Computed values

Crystal & Symmetry & Case & Theory & Result \\
\hline
LuInSc2Tl4Se8 & C2/m & at 2 GPa & r²SCAN & reflectance (589 nm) 31.95 %; RI at 589 nm 3.587; imaginary part of the refractive index at 589 nm 0.215; RI at 193 nm 1.241; imaginary part of the refractive index at 193 nm 2.140 \\
orthorhombic NiTiLa & Pnma & - & r²SCAN & formation enthalpy -0.1 eV atom⁻¹ \\
Al3NbO7 & Pnma & - & HSE06 & calculated band-gap energy 4.2 eV \\
monoclinic Ru$_{7}$Si$_{2}$O$_{12}$ & C2/c & on the lattice of Fe7Si2O12 & LDA & magnetic moment per atom 0.0 Bohr magnetons per atom \\